We ran r2SCAN on cubic ThIr3B (110) in Pm-3m, cubic and found that its work function is 4.21 eV.
When the (001) surface of Cs4Hg3ZnIn2Al2Te12 in C2/c is calculated with r2SCAN, the ionization potential is 4.58 eV.
We ran Meep, on r2SCAN with the gap of HSE06 on orthorhombic Ti3SnO8 in Immm, orthorhombic and found that its efficiency of a flat lens's zone at 633 nm is 50 %.
We ran r2SCAN+U on orthorhombic sodium iron(II) phosphate in Pna2_1, orthorhombic and found that its magnetic moment is 0.00 μB/atom.
When hexagonal Zr10Al9C16 in P6_3/mmc, hexagonal is calculated with r2SCAN, the formation energy is -0.71 eV/atom.
When orthorhombic MgVO3 in Pnma, orthorhombic is calculated with HSE06, on the structure from r2SCAN+U, of the electrons alone, at long wavelengths, the refractive index is 2.384 and the birefringence is 0.163.
When La2Be2O5 in C2/c is calculated with DD-r2SCANH with spin-orbit coupling, the calculated band gap is 6.66 eV.
We ran HSE06+D3 on trigonal gallium subsulfide in P-3m1, trigonal and found that its calculated band gap is 0.00 eV.